Compound, Symmetry, System, Functional, Remark, F 1s core-level binding energy shift relative to substitutional F on the O site in charge state +1 [eV]
monoclinic hafnium oxide, "P2_1/c, no. 14", "Lu_Hf–F_i pair, charge -2, atom: F with 2 Hf at 2.18 to 2.26 Å, 7 O at 2.31 to 2.79 Å and 1 Lu at 2.44 Å, part of the defect", PBEsol ΔSCF on r2SCAN geometries, "such values missed their lab check, which had only other elements", -2.23